According to r2SCAN meta-GGA, Cs2LuGaO4 (space group Cc) has an E_f of -2.41 eV atom⁻¹.
According to r2SCAN meta-GGA, antiperovskite Ti3AlN has a shear modulus μ of 28 GPa and an E of 81 GPa.